With DFT (LDA), we obtain for Rb2LiSbI6 in Fm-3m a CBM effective mass of 0.32 m0.

Calculations on ZrIr3Si3Ge in Pm with DFT-r2SCAN yield a mean density of states in a window of roughly ±0.2 eV centred on E_F of 0.266 states/eV per atom.

Calculations on ordered In0.25Ga0.25Al0.5N in Aem2 with DFT-r2SCAN yield a total-energy difference E − E(ordered Pmm2) of -0.504 meV atom⁻¹.

Calculations on NbGeO4 in Cmmm with MACE-MPA-0 (machine-learned potential) yield a mean atomic volume of 11 Å³ per atom.

Calculations on V4Ag5 in I4/mmm with LDA (VWN) yield a mean density of states in a window of roughly ±0.2 eV centred on E_F of 0.651 states/eV per atom.

Calculations on CdSnO2 in P-6m2 with r²SCAN+rVV10 yield a mean atomic volume of 17 Å³ per atom.

Calculations on a free-standing 2D crystal of TiMo2S6 with DFT-r2SCAN yield a mean density of states in a window of roughly ±0.2 eV centred on E_F of 0.198 states/eV per atom.

Calculations on a free-standing 2D crystal of CrPO4 with DFT-PBE yield an average nearest-neighbor distance of 1.643 angstrom, a vertical height h between the lowest and highest atoms of 2.905 angstrom, a lattice parameter along the a axis of 6.362 angstrom, a b lattice parameter of 9.089 angstrom and an average distance from the O site to its first coordination shell of 1.576 angstrom.

Calculations on CdHgSTe in P3m1 (-0.5% uniaxial strain along [0001]) with PBE0 yield a calculated E_g of 0.5 eV.

Calculations on B11 ZrAg in P4/nmm with DFT-r2SCAN yield a mean density of states in a window of roughly ±0.2 eV centred on E_F of 0.542 states/eV per atom, a Fermi-surface average of v_F of 5.054 10⁵ m/s, a Voigt–Reuss–Hill shear modulus of 51.33 GPa, a modulus of elasticity (Hill average) of 134.1 GPa, a single-crystal elastic constant C11 of 158.9 GPa and a single-crystal elastic constant C12 of 92.22 GPa.

With DFT-PBE, we obtain for SrSc2TiO6 in R32 a mean atomic volume of 13 Å³ per atom.

With AM05, we obtain for HfTa2Nb2Si5 in R3m a mean density of states in a window of roughly ±0.2 eV centred on E_F of 0.529 states/eV per atom.

Calculations on PdPt3Ge2Si2 in Pm (+2.4% biaxial strain in the (001) plane, other dimensions held) with revPBE yield a mean density of states in a window of roughly ±0.2 eV centred on E_F of 0.273 states/eV per atom.

With DFT-r2SCAN, we obtain for ordered Ga0.625Al0.375S in P3m1 (remark: doubtful: it includes the strain energy of another functional's geometry) a heat of formation of -0.9 eV/atom.

With DFT (LDA), we obtain for TiNbS3Se in P3m1 (remark: doubtful: it includes the strain energy of another functional's geometry) a heat of formation of -1.2 eV/atom.

With MACE-MPA-0 (machine-learned potential), we obtain for ScYAl2O6 in R32 a heat of formation of -3.4 eV/atom.